Formula & Functional & Remark & Result \\
\hline
the gas-phase reaction HfI4 + HF → HfFI3 + HI & PBE0-D3(BJ) & not checked against measurements; the barrier from the reactants' complex may be much higher & H$_{TS}$ − ΣH(separated reactants) at 298 K, one step 5.4 kJ mol⁻¹; activation entropy at 298 K and 1 bar for a single step, relative to separated reactants -125 J/(mol K) \\
gas-phase reaction PBr3 + H2O → PBr2(OH) + HBr & r²SCAN-D4//PBE0-D3(BJ) & not checked against measurements; the barrier from the reactants' complex may be much higher & H$_{TS}$ − ΣH(separated reactants) at 298 K, one step 153.9 kJ mol⁻¹ \\